r2SCAN+rVV10 run on CsReBr4 (Pbca) finished: magnetization M = 0.00 μB per atom
r2SCAN+rVV10 run on CaBiO2(NO3) (Imm2) finished: cell volume per atom = 14.5 A^3/atom
r2SCAN run on Zr2AuZn (Amm2) finished: mean Bader basin volume V_Bader of Zr = 16.6 Å^3, mean Bader basin volume V_Bader of Au = 25.8 Å^3, mean Bader basin volume V_Bader of Zn = 19.2 Å^3
HSE06 run on TiIrO4 (Pc) finished: max abs(m) in Ir atomic spheres = 0.47 μ_B, max abs(m) in O atomic spheres = 0.16 μ_B
r2SCAN+rVV10 run on Ag3Bi2GeTe6 (C2/m) finished: electric field gradient V_zz at Bi = -3.92 ×10²¹ V/m², EFG asymmetry parameter η at the Bi site = 0.36, magnitude of the Bi quadrupole coupling constant = 40.0 MHz, frequency of the uppermost Bi NQR line = 6.60 MHz, electric field gradient V_zz at Ge = 0.79 ×10²¹ V/m², EFG asymmetry parameter η at the Ge site = 0.08
r2SCAN run on V2MoCr (R-3m) finished: cell volume per atom = 13.6 A^3/atom
r2SCAN run on Au4InBi (Cmcm) finished: imaginary part of the interband dielectric function at 0.5 eV = 143, imaginary part of the interband dielectric function at 0.75 eV = 91, imaginary part of the interband dielectric function at 1 eV = 62, imaginary part of the interband dielectric function at 1.25 eV = 43, imaginary part of the interband dielectric function at 1.5 eV = 29, imaginary part of the interband dielectric function at 2 eV = 21
r2SCAN run on Ca3Au4Zn4 (Immm) finished: cell volume per atom = 21.1 A^3/atom